{"compound": "TiMoCN", "space_group": "P3m1", "method": "r2SCAN meta-GGA", "magnetic moment per atom [μB per atom]": 0.24}